{"compound": "8-formula-unit CaTiO3 perovskite supercell with 1 Ba substituted for Ca and 1 Zr for Ti", "system": "single SQS, zero stress, space group P1", "method": "r²SCAN+rVV10", "remark": "not checked against measurements", "average Ca bond length [angstrom]": 2.472, "shortest Ca–X bond (X = any bonded atom) [angstrom]": 2.282, "effective CN of Ca atoms": 7.4, "maximum displacement of calcium atoms from their ideal sites [angstrom]": 0.54, "average Ba bond length [angstrom]": 2.790, "shortest Ba–X bond (X = any bonded atom) [angstrom]": 2.608}
{"compound": "Mg/Nb-substituted CaTiO3 in the perovskite structure (1 Ti-site Mg and 2 Ti-site Nb per 8 f.u.)", "system": "most stable configuration found, fully relaxed cell, P1 symmetry", "method": "r²SCAN+rVV10", "remark": "not checked against measurements", "average Ca bond length [angstrom]": 2.455, "shortest Ca–X bond (X = any bonded atom) [angstrom]": 2.284, "effective CN of Ca atoms": 7.3, "maximum displacement of calcium atoms from their ideal sites [angstrom]": 0.32, "average Ti bond length [angstrom]": 1.955, "shortest Ti–X bond (X = any bonded atom) [angstrom]": 1.848}